Calculated properties

At the r²SCAN level, an O atom (bonded to 1 In and 2 Ga; 3.68 Å from the defect) at an O vacancy (charge 0; the missing O was bonded to 1 In and 2 Ga; nearest metals In at 1.7 Å, Ga at 1.8 Å, Ga at 2.6 Å, Ga at 3.1 Å and In at 3.8 Å) in amorphous InGaZnO_x (In/Ga/Zn molar ratio 3/2/1) (remark: not checked against measurements; a learned potential made the glass; with the core hole its sign may differ) shows an O 1s XPS binding energy shift (initial-state approximation) referenced to the mean of all O sites in the defect-free film of -0.16 eV and an initial-state oxygen 1s core-electron binding energy minus that of the same atom without the defect of 0.38 eV.
At the r²SCAN level, an O atom (bonded to 1 Ga and 3 Zn; 3.46 Å from the defect) (the higher in shift of 2 such) at an O vacancy holding two H (charge +2; as one H on metal and a hydroxyl; the missing O was bonded to 2 Ga and 1 Zn; nearest metals Ga at 1.9 Å, Ga at 1.9 Å, Ga at 2.9 Å, Zn at 3.0 Å and Zn at 3.3 Å) in gallium zinc oxide (amorphous, 1 Ga per 2 Zn) (remark: not checked against measurements; a learned potential made the glass; without the cell's charged background, about 0.2 eV higher per unit of positive charge; with the core hole its sign may differ) shows an O 1s XPS binding energy shift (initial-state approximation) referenced to the mean of all O sites in the defect-free film of 0.69 eV and an initial-state oxygen 1s core-electron binding energy minus that of the same atom without the defect of 0.03 eV.
According to r²SCAN, an O atom (of a hydroxyl; neighbours In at 2.09 Å (which has 5 O), In at 2.18 Å (5 O); H at 0.968 Å; 0.97 Å from the defect) at interstitial H (charge +1; as a hydroxyl; nearest metals In at 2.5 Å, In at 2.6 Å, Ga at 2.9 Å, In at 3.2 Å and In at 3.5 Å) in InGaZnO4 in a low-density amorphous state at 5.53 g/cm³ (remark: not checked against measurements; a learned potential made the glass; without the cell's charged background, about 0.2 eV higher per unit of positive charge; with the core hole its sign may differ) has an O 1s XPS binding energy shift (initial-state approximation) referenced to the mean of all O sites in the defect-free film of 0.93 eV and an initial-state oxygen 1s core-electron binding energy minus that of the same atom without the defect of 1.57 eV.
At the r²SCAN level, an O atom (bonded to 3 Ga; 2.72 Å from the defect) at an O vacancy (charge +2; the missing O was bonded to 2 Ga and 1 Zn; nearest metals Zn at 2.3 Å, Ga at 2.9 Å, Ga at 2.9 Å, Zn at 3.0 Å and Zn at 3.2 Å) in amorphous Ga-Zn oxide (Ga:Zn = 1:5) (remark: not checked against measurements; a learned potential made the glass; includes a lasting rearrangement of the glass; without the cell's charged background, about 0.2 eV higher per unit of positive charge; with the core hole its sign may differ) shows an O 1s XPS binding energy shift (initial-state approximation) referenced to the mean of all O sites in the defect-free film of 0.88 eV and an initial-state oxygen 1s core-electron binding energy minus that of the same atom without the defect of 0.54 eV.
According to r²SCAN, an O atom (neighbours Ga at 1.88 Å (which has 4 O), Ga at 1.93 Å (4 O), In at 2.12 Å (6 O); 2.1 Å from the defect) at an O vacancy (charge +2; the missing O was bonded to 3 In and 1 Ga; nearest metals Ga at 2.3 Å, In at 2.3 Å, In at 2.4 Å, In at 2.7 Å and Ga at 2.9 Å) in indium gallium oxide (amorphous, 1 In per 2 Ga) (remark: not checked against measurements; a learned potential made the glass; without the cell's charged background, about 0.2 eV higher per unit of positive charge; with the core hole its sign may differ) has an O 1s XPS binding energy shift (initial-state approximation) referenced to the mean of all O sites in the defect-free film of 0.66 eV and an initial-state oxygen 1s core-electron binding energy minus that of the same atom without the defect of 0.77 eV.
At the r²SCAN level, an O atom (bonded to 1 In and 2 Ga; 3.13 Å from the defect) at interstitial H (charge +1; as a hydroxyl; nearest metals Ga at 2.5 Å, In at 2.6 Å, Ga at 2.6 Å, In at 2.6 Å and Ga at 2.7 Å) in amorphous In-Ga oxide (In:Ga = 1:5) (remark: not checked against measurements; a learned potential made the glass; without the cell's charged background, about 0.2 eV higher per unit of positive charge; with the core hole its sign may differ) shows an O 1s XPS binding energy shift (initial-state approximation) referenced to the mean of all O sites in the defect-free film of 0.30 eV and an initial-state oxygen 1s core-electron binding energy minus that of the same atom without the defect of 0.03 eV.
According to r²SCAN, an O atom (bonded to 1 In and 2 Ga; 3.76 Å from the defect) at an O vacancy (charge 0; the missing O was bonded to 2 Ga and 1 Zn; nearest metals Ga at 1.5 Å, Ga at 1.6 Å, Zn at 1.9 Å, Ga at 3.5 Å and Zn at 3.5 Å) in amorphous InGaZnO_x (In/Ga/Zn molar ratio 1/3/2) (remark: not checked against measurements; a learned potential made the glass; with the core hole its sign may differ) has an O 1s XPS binding energy shift (initial-state approximation) referenced to the mean of all O sites in the defect-free film of -0.12 eV and an initial-state oxygen 1s core-electron binding energy minus that of the same atom without the defect of -0.09 eV.
According to r²SCAN, an O atom (bonded to 3 Ga; 3.93 Å from the defect) at interstitial H (charge -1; as a hydroxyl; nearest metals Ga at 2.5 Å, Zn at 2.5 Å, Ga at 2.5 Å, Ga at 2.5 Å and Ga at 2.7 Å) in amorphous InGaZnO_x (In/Ga/Zn molar ratio 1/4/1) (remark: not checked against measurements; a learned potential made the glass; metals trap two of the electrons, and in HSE06 such forms are almost never as stable as charge +1; includes a lasting rearrangement of the glass; without the cell's charged background, about 0.2 eV higher per unit of positive charge; with the core hole its sign may differ) has an O 1s XPS binding energy shift (initial-state approximation) referenced to the mean of all O sites in the defect-free film of 0.04 eV and an initial-state oxygen 1s core-electron binding energy minus that of the same atom without the defect of -0.04 eV.
According to r²SCAN, an O atom (bonded to 1 Ga and 2 Zn; 3.08 Å from the defect) at interstitial H (charge -1; as a hydroxyl; nearest metals Zn at 2.4 Å, Zn at 2.5 Å, Ga at 2.6 Å, Zn at 2.7 Å and Ga at 2.9 Å) in gallium zinc oxide (amorphous, 1 Ga per 1 Zn) (remark: not checked against measurements; a learned potential made the glass; metals trap two of the electrons; without the cell's charged background, about 0.2 eV higher per unit of positive charge; with the core hole its sign may differ) has an O 1s XPS binding energy shift (initial-state approximation) referenced to the mean of all O sites in the defect-free film of -0.54 eV and an initial-state oxygen 1s core-electron binding energy minus that of the same atom without the defect of 0.05 eV.
At the r²SCAN level, an O atom (bonded to 2 Ga and 1 Zn; 3.88 Å from the defect) at interstitial H (charge -1; as H on metal; nearest metals Ga at 1.6 Å, In at 2.1 Å, In at 2.9 Å, Zn at 3.4 Å and Ga at 3.7 Å) in amorphous InGaZnO_x (In/Ga/Zn molar ratio 2/1/3) (remark: not checked against measurements; a learned potential made the glass; usually not the lowest form at this charge; includes a lasting rearrangement of the glass; without the cell's charged background, about 0.2 eV higher per unit of positive charge; with the core hole its sign may differ) shows an O 1s XPS binding energy shift (initial-state approximation) referenced to the mean of all O sites in the defect-free film of 0.24 eV and an initial-state oxygen 1s core-electron binding energy minus that of the same atom without the defect of 0.14 eV.
According to r²SCAN, an O atom (bonded to 3 Ga; 3.26 Å from the defect) at interstitial H (charge +1; as a hydroxyl; nearest metals Ga at 2.5 Å, Zn at 2.5 Å, Zn at 2.6 Å, In at 2.8 Å and Ga at 3.0 Å) in amorphous In-Ga-Zn oxide (In:Ga:Zn = 1:2:1) (remark: not checked against measurements; a learned potential made the glass; without the cell's charged background, about 0.2 eV higher per unit of positive charge; with the core hole its sign may differ) has an O 1s XPS binding energy shift (initial-state approximation) referenced to the mean of all O sites in the defect-free film of 0.88 eV and an initial-state oxygen 1s core-electron binding energy minus that of the same atom without the defect of -0.20 eV.
At the r²SCAN level, an O atom (bonded to 1 In and 3 Zn; to 1 In and 4 Zn without the defect; 3.80 Å from the defect) at an O vacancy with one H 4.1 Å away (charge -1; as H on metal; the missing O was bonded to 1 In and 3 Zn; the metals nearest to the vacant site are In at 1.4 Å, Zn at 1.8 Å, Zn at 2.1 Å, Zn at 2.7 Å and Zn at 3.3 Å) in indium zinc oxide (amorphous, 1 In per 3 Zn) (remark: not checked against measurements; a learned potential made the glass; it may ionize in a larger cell; metals trap two of the electrons, and in HSE06 such forms are almost never as stable as charge +1; without the cell's charged background, about 0.2 eV higher per unit of positive charge; with the core hole its sign may differ) shows an O 1s XPS binding energy shift (initial-state approximation) referenced to the mean of all O sites in the defect-free film of -0.21 eV and an initial-state oxygen 1s core-electron binding energy minus that of the same atom without the defect of -0.13 eV.